Q: What does DFT-PBEsol give for BaDyO6I (P312)?
A: The magnetic moment per atom is 0.56 μ_B/atom.

Q: What does DFT-r2SCAN give for Ru2Pt3Ag3 (Pmm2)?
A: The magnetic moment per atom is 0.67 μ_B/atom.

Task: estimate the DFT-r2SCAN result for dicesium hexachloroplutonate (P-3m1).
Answer: magnetic moment per atom 0.44 μ_B/atom

Q: What does BEEF-vdW give for FeCoGa (I4mm)?
A: The magnetic moment per atom is 1.24 μ_B/atom.

Task: estimate the DFT (LDA) result for iron distannide (Fddd).
Answer: magnetic moment per atom 0.67 μ_B/atom

Q: What does rMS-RPBEl give for BaOsF6 (R-3m) (under an applied pressure of 10 GPa)?
A: The magnetic moment per atom is 0.25 μ_B/atom.

Task: estimate the LDA+U result for MnRe2O8 (P-3m1) (remark: not the ground state).
Answer: magnetic moment per atom 0.45 μ_B/atom

Q: What does r2SCAN+rVV10 give for Hf2VS6 (R-3) (under an applied pressure of 2 GPa)?
A: The magnetic moment per atom is 0.11 μ_B/atom.

Q: What does PBEsol+U give for CrAlF6 (P4/mmm) (spins 120° spiral)?
A: The magnetic moment per atom is 0.00 μ_B/atom.

Q: What does r2SCAN+SOC give for Fe7AlN2 (P4/mmm)?
A: The magnetic moment per atom is 1.64 μ_B/atom.

Task: estimate the DFT-PBEsol result for PtNi4 (I4/m).
Answer: magnetic moment per atom 0.57 μ_B/atom

Task: estimate the DFT-HSE06 result for Ta3FeNi (Cmme).
Answer: magnetic moment per atom 0.39 μ_B/atom

Task: estimate the LAK result for Ag2MnSeO6 (R3).
Answer: magnetic moment per atom 0.30 μ_B/atom

Q: What does DFT-r2SCAN give for NpCu4Al8 (I4/mmm) (+3% biaxial strain in the (001) plane)?
A: The magnetic moment per atom is 0.33 μ_B/atom.

Q: What does rVV10 give for V5CuFe4 (P4/mmm)?
A: The magnetic moment per atom is 0.14 μ_B/atom.

Q: What does DFT (LDA) give for Pb2MnWO6 (C2/m) (spins 120° spiral)?
A: The magnetic moment per atom is 0.00 μ_B/atom.

Q: What does DFT-r2SCAN give for tricobalt nitride (P6322) ((11-20) plane strained biaxially by -1.5%)?
A: The magnetic moment per atom is 0.91 μ_B/atom.

Task: estimate the MS-B86bl result for Co5Pd4 (I4/mmm).
Answer: magnetic moment per atom 1.19 μ_B/atom

Task: estimate the DFT-r2SCAN result for Mo2IrO6 (P-3m1) (remark: not the ground state).
Answer: magnetic moment per atom 0.44 μ_B/atom

Q: What does DFT-r2SCAN give for MgCoIrSn (F-43m) (in the MgRuIrSn lattice)?
A: The magnetic moment per atom is 0.29 μ_B/atom.

Q: What does DFT-r2SCAN give for FeMn3Pt3 (P1)?
A: The magnetic moment per atom is 0.00 μ_B/atom.

Q: What does DFT-HSE06 give for BaCrPO6 (P312)?
A: The magnetic moment per atom is 0.11 μ_B/atom.

Task: estimate the BLYP result for Ru9Co (P-6m2).
Answer: magnetic moment per atom 0.12 μ_B/atom

Task: estimate the DFT (LDA) result for IrCo5Ag2 (Amm2) (+1% uniaxial strain along [001]).
Answer: magnetic moment per atom 1.15 μ_B/atom